DFT results

We ran DD-PBE0 on HSE06 geometries on In(Si)–Cr(i) in diamond cubic Si (charge 0, spin 5/2, about C3v symmetry, nucleus: Cr with 9 Si at 2.50 to 2.81 Å and 1 In at 2.64 Å, part of the defect and with the most spin) (remark: transition-metal guests' couplings missed their lab check; the orbital term is left out, and may be large) and found that its isotropic component of the chromium-53 hyperfine tensor is 14.8 MHz and its b(⁵³Cr) (hyperfine convention A∥ = a_iso + 2b) is -0.15 MHz.
When the point defect Cr(Ga) in zinc blende GaAs (charge -1, spin 2, about Cs symmetry, nucleus: Cr with 4 As at 2.48 to 2.51 Å, part of the defect and with the most spin) is calculated with HSE06 (remark: transition-metal guests' couplings missed their lab check; the orbital term is left out, and may be large), the isotropic component of the chromium-53 hyperfine tensor is 14.0 MHz and the b(⁵³Cr) (hyperfine convention A∥ = a_iso + 2b) is -3.89 MHz.